{"compound": "BaSe₂Mo₂O₁₁", "space_group": "Cmc2₁, no. 36", "system": "neutral oxygen vacancy defect (site 2 of 6), 32-atom cell", "method": "DFT (LDA)", "computed largest energy gap near the Fermi level [eV]": 1.963, "computed HOMO-LUMO gap [eV]": 0.400}
{"compound": "WNi₂Cu", "space_group": "P4/mmm, no. 123", "method": "DFT-r2SCAN", "atomic volume [Å³ per atom]": 12.1}
{"compound": "Mo2Ru3Ni3", "space_group": "P-6m2", "system": "Pt substituting for Ru, 1 in 9", "method": "r²SCAN+rVV10+SOC", "remark": "doubtful: it includes the strain energy of another functional's geometry", "substitutional energy [eV]": -0.62}
{"compound": "ordered Mg₁.₅Zn₀.₅SnO₄", "space_group": "Imm2, no. 44", "system": "neutral zinc-on-tin antisite defect, 28-atom cell, from the pure elements", "method": "DFT-HSE06", "remark": "doubtful: it includes the strain energy of another functional's geometry", "ΔE_f [eV]": 5.41}
{"compound": "Rh₂CuSi", "space_group": "Fm3̄m, no. 225", "system": "manganese substitutional on copper, 1 in 8", "method": "DFT-r2SCAN", "DOS within ~0.4 eV of E_F [states/eV per atom]": 0.372, "spin polarization near E_F [%]": -0.98, "total magnetic moment per cell [Bohr magnetons]": 5.226, "maximum spin magnetic moment on a single atom [Bohr magnetons]": 3.930}
{"compound": "In₄Sn", "space_group": "C2/m, no. 12", "system": "lead substitutional on tin, 1 in 6", "method": "DFT-PBEsol", "remark": "doubtful: the k-mesh, or the interpolation on it, may be too coarse", "a-axis lattice constant [Å]": 9.417, "b [Å]": 9.082, "unit-cell parameter c [Å]": 6.384}
{"compound": "beta-Ti₃Au", "space_group": "Pm3̄n, no. 223", "system": "lead substitutional on titanium, 1 in 24", "method": "rev-vdW-DF2", "remark": "doubtful: it includes the strain energy of another functional's geometry", "substitutional energy [eV]": 1.79}
{"compound": "ordered Cd₃SnS₂Te₁.₅Se₀.₅", "space_group": "Fmm2, no. 42", "method": "PET-OMat-S (machine-learned potential)", "atomic volume [Å³ per atom]": 25.2}